[DFT-r2SCAN] W3FeB3 in Cmcm, orthorhombic, vanadium dopant on a W site (15-fold site), 1 out of 18: density of states within about 0.4 eV of the Fermi energy = 0.500 states/eV per atom
[DFT-HSE06] Ca2AsH in P4/nmm, (100) surface, 4.4 Å film: surface energy per unit area = 0.5 J/m^2
[BLYP] ZnHfN2 in I-42d, tetragonal, neutral Zn-on-Hf antisite, 32 atoms per supercell: total magnetic moment per cell = 0.003 μ_B, largest local magnetic moment (spin contribution) = 0.000 μ_B
[DFT-r2SCAN] Nb3MoCN2(100) in Immm, orthorhombic, 6.5-Å-thick slab: E_vac − EF = 3.4 eV
[r2SCAN+D3(BJ)] HfSnS2Te2 in P3m1, trigonal, neutral Te-on-S antisite (next to 3 Hf), 24-site supercell, all Δμ = 0 relative to the elemental phases: ΔEf = 1.4 eV
[DFT-r2SCAN] Sc4CuTe in P21/m, monoclinic: density of states within about 0.4 eV of the Fermi energy = 0.954 states/eV per atom
[PET-OMat-S (machine-learned potential)] TaCo6Ge6 in P6/mmm, hexagonal: incompressibility = 176 GPa
[DD-r2SCANH] ZrMo2O8 in C2/m, monoclinic, Sc dopant on a Zr site, 1 out of 4 (remark: doubtful: the k-mesh, or the interpolation on it, may be too coarse): computed largest gap near EF = 4.505 eV, computed gap between the highest occupied and lowest unoccupied levels = 0.714 eV